Within r²SCAN, potassium fluoride (KF₂) [R3̄m] is found to have a computed smallest direct gap of 1.879 eV.

In2B4As3Bi3 [P3m1] (on the lattice of In2B4As3Sb3) was studied in GGA-PBEsol (remark: without LO-TO splitting), where its highest zone-center phonon frequency equals 660 cm⁻¹.

Within M11-L, RbKAs₂F₈ [C2] (remark: doubtful) is found to have a hole mass (harmonic mean over directions) of 9.166 m_e.

Within GGA-PBEsol, Cu2CdSiS4 [Pmn21] (+0.75% uniaxial strain along [010]) (remark: without LO-TO splitting) is found to have a highest zone-center phonon frequency of 510 cm⁻¹.

Within GGA-PBEsol, Ag₂CuGeS₄ [I4̄] (on the lattice of Ag2CuSiS4) is found to have a resistivity from phonons at 300 K (in the basal plane) of 76.29 μΩ cm, a resistivity from phonons at 300 K (along c) of 89.80 μΩ cm, an electron-phonon coupling constant λ of 0.469 and an electrons' mean free path at 300 K of 3.533 nm.

Within r²SCAN, Al₇P₂As₃Bi₂ [R3m] (remark: without LO-TO splitting) is found to have a highest zone-center phonon frequency of 439 cm⁻¹.

In₃Ga₃S₃Te₂Se [P31m] was studied in DFT-LDA, where its formation energy equals -0.44 eV per atom.

Within HSE, Hf₃SiO₈ [I4̄2m] is found to have a lowest optical phonon at the zone centre (negative if imaginary) of 84.24 cm⁻¹.